Computed values

Sc2Ti2O7 in #12 was studied in PBE+U, where its volume equals 13 Å³ per atom.
A (11-20) film of Cd2PCl (about 9 Å thick (on the ordered crystal's own axes), with Bi for the outermost P) was studied in GGA-PBE, where its electron affinity equals 4.0 eV.
A neutral C vacancy in HgSnCO in #160 (calculated in a cell of 64 atoms) was studied in r²SCAN, where its mean outward shift of the defect site's first shell of neighbours equals -0.032 Å and its largest shift of a host atom equals 0.195 Å.
Within GGA-PBE, As substituting for Te (next to 2 Mo and 1 W) in a sheet of WMoTe4 (1 in 24) (remark: doubtful) is found to have a work function of 4.8 eV.
Within GGA-PBEsol, a Li atom occupying a Cu lattice site in lautite (CuAsS) (1/8 substitution) is found to have a density of states within about 0.4 eV of the Fermi level of 0.076 states/eV per atom.
Within HSE03, CdMgO2 in #166 is found to have a calculated smallest direct gap of 3.184 eV.
Within SevenNet-l3i5 (machine-learned potential), a neutral Pt vacancy (site 1 of 3) in Pt2SSe3 in P-3m1 (36-atom cell, from the pure elements) (remark: doubtful: it includes the strain energy of another functional's geometry) is found to have a formation energy of 1.4 eV.
Within GGA-PBEsol, CoCuSbAs in #156 is found to have a formation energy of -0.1 eV per atom.
a Ga2PAs(11-20) slab in #156 (3.9 Å thick film) was studied in revPBE, where its calculated smallest direct gap equals 2.000 eV. In experiments on GaP0.5As0.5 (alloy, F-43m), the smallest direct gap is 2.04 eV (polycrystal, 1e+17 carriers per cm³, 300 K, electroreflectance).
Within GGA-PBE, a HfTiO4(001) slab in #4 (15.1 Å thick film) is found to have an electron affinity of 1.8 eV.
MgPbS2 in #59 was studied in GLLB-SC, where its calculated smallest direct gap equals 2.579 eV.
An Y atom occupying a Ca lattice site in fluorite CaF2 (1/8 substitution) was studied in DFT-LDA (remark: doubtful: the moment doesn't fit the electron count, so bands are partly filled on this k-mesh), where its net spin moment of the cell equals 0.521 μB and its largest spin moment on one atom equals 0.191 μB.